When the (0 0 1) Pd₆Zn₇ surface (Immm) is calculated with r2SCAN meta-GGA, the work function is 3.3 eV.
As measured, GeS2 (phase not stated) has a formation enthalpy of -125.4 kJ/mol (298 K). We ran r2SCAN+rVV10 on GeS₂ (P4̄m2) and found that its formation energy is -0.4 eV per atom.
We ran r2SCAN meta-GGA on Mn₃FeNi₆ (Cm) (remark: the magnetic order is undecided) and found that its net magnetic moment is 0.0 μB per atom.
When TiOSe (I4/m) (temperature: 300) is calculated with r2SCAN+rVV10 (remark: without scattering by electrons; metallic, and in good metals electrons carry most of the heat; the lattice part leaves out scattering by electrons, so may be too high), the lattice thermal conductivity in its best direction at 300 K by the Boltzmann equation in r2SCAN is 5.07 W/(m K), the mean lattice thermal conductivity with one isotope of each element at 300 K by the Boltzmann equation in r2SCAN is 3.07 W/(m K), the lattice thermal conductivity along a at 300 K by the Boltzmann equation in r2SCAN is 2.04 W/(m K), the lattice thermal conductivity along b at 300 K by the Boltzmann equation in r2SCAN is 2.04 W/(m K) and the lattice thermal conductivity along c at 300 K by the Boltzmann equation in r2SCAN is 5.07 W/(m K).
When SmTaO₄ (Cmc2₁) is calculated with r2SCAN, of the electrons alone, at long wavelengths, the birefringence is 0.067 and the refractive index is 2.142.
When the (112̄3) NF₃ surface (R3c) is calculated with r2SCAN+rVV10, the surface energy is 0.1 J/m².
We ran HSE06 hybrid DFT on CuB₃P₂S₂ (P4̄m2) and found that its computed least direct gap is 1.21 eV, its density is 3.56 g/cm³ and its energy above competing phases is 65 meV/atom.
When CaYSe2 (P4/mmm) is calculated with r2SCAN meta-GGA, the resistivity at 300 K of a square wire 8 nm wide in r2SCAN, with any correction for spin-orbit coupling is 37.3 μΩ cm, the Drude lifetime of the electrons at 300 K in r2SCAN, with any correction for spin-orbit coupling is 9.0 fs, the phonon-limited resistivity at 77 K by Ziman's formula in r2SCAN, with any correction for spin-orbit coupling is 4.63 μΩ cm, the plasma energy in r2SCAN, with any correction for spin-orbit coupling is 4.66 eV, the rise of the phonon-limited resistivity with temperature at 300 K in r2SCAN, with any correction for spin-orbit coupling is 0.351 % per K and the ratio of the highest to the lowest resistivity by direction in r2SCAN, with any correction for spin-orbit coupling is 1.37.